Computed values

Within r2SCAN meta-GGA, Mg5Pd4Pt (space group P4/mmm) is found to have a plasma frequency of 6.67 eV, a rms Fermi velocity of 9.62 ×10⁵ m/s, a resistivity times mean free path of 11.1 ×10⁻¹⁶ Ω m², a lowest plasma frequency of 5.27 eV, a highest plasma frequency of 7.27 eV and a resistivity times mean free path along best axis of 9.21 ×10⁻¹⁶ Ω m².

Within r²SCAN+rVV10, NiTiTe₂ (space group Pmna) is found to have a plasma frequency of 1.83 eV, a rms Fermi velocity of 3.72 ×10⁵ m/s, a resistivity times mean free path of 57.2 ×10⁻¹⁶ Ω m², a lowest plasma frequency of 0.98 eV, a highest plasma frequency of 2.45 eV and a resistivity times mean free path along best axis of 33.3 ×10⁻¹⁶ Ω m².

TaRh₅Ga₄ (space group P4/mmm) was studied in r2SCAN meta-GGA, where its plasma frequency equals 4.44 eV, its rms Fermi velocity equals 5.60 ×10⁵ m/s, its resistivity times mean free path equals 16.1 ×10⁻¹⁶ Ω m², its lowest plasma frequency equals 3.88 eV, its highest plasma frequency equals 4.70 eV and its resistivity times mean free path along best axis equals 14.3 ×10⁻¹⁶ Ω m².

Within r2SCAN meta-GGA, TiTaPt₂ (space group P4/mmm) is found to have a plasma frequency of 5.94 eV, a rms Fermi velocity of 6.24 ×10⁵ m/s, a resistivity times mean free path of 9.11 ×10⁻¹⁶ Ω m², a lowest plasma frequency of 5.82 eV, a highest plasma frequency of 6.17 eV and a resistivity times mean free path along best axis of 9.08 ×10⁻¹⁶ Ω m².

Within r2SCAN meta-GGA, La₄Co₃C₅ (space group C2/m) is found to have a plasma frequency of 1.40 eV, a rms Fermi velocity of 1.63 ×10⁵ m/s, a resistivity times mean free path of 43.7 ×10⁻¹⁶ Ω m², a lowest plasma frequency of 1.12 eV, a highest plasma frequency of 1.69 eV and a resistivity times mean free path along best axis of 31.4 ×10⁻¹⁶ Ω m².

Ba₂Au₄Ga₃Si (space group P4̄m2) was studied in r2SCAN meta-GGA, where its plasma frequency equals 4.25 eV, its rms Fermi velocity equals 5.32 ×10⁵ m/s, its resistivity times mean free path equals 15.7 ×10⁻¹⁶ Ω m², its lowest plasma frequency equals 2.51 eV, its highest plasma frequency equals 4.89 eV and its resistivity times mean free path along best axis equals 11.5 ×10⁻¹⁶ Ω m².

YTi₂Co₃ (space group P4/mmm) was studied in r2SCAN meta-GGA, where its plasma frequency equals 3.49 eV, its rms Fermi velocity equals 4.49 ×10⁵ m/s, its resistivity times mean free path equals 19.0 ×10⁻¹⁶ Ω m², its lowest plasma frequency equals 2.28 eV, its highest plasma frequency equals 3.97 eV and its resistivity times mean free path along best axis equals 15.0 ×10⁻¹⁶ Ω m².

Within r2SCAN meta-GGA, La5Mg2Al (space group I4/mmm) is found to have a plasma frequency of 2.50 eV, a rms Fermi velocity of 2.59 ×10⁵ m/s, a resistivity times mean free path of 21.8 ×10⁻¹⁶ Ω m², a lowest plasma frequency of 2.39 eV, a highest plasma frequency of 2.71 eV and a resistivity times mean free path along best axis of 18.9 ×10⁻¹⁶ Ω m².